Computed values

compound & symmetry & case & functional & smallest copper–copper separation at maximum stress between atoms that were neighbours at zero strain [Å] & longest Cu–Cu bond length at peak stress (bonds as defined in the unstrained crystal) [Å] \\
\hline
Cu & Fm-3m, #225 & stretched along [210], otherwise unconstrained & r2SCAN & 2.48 & 2.70 \\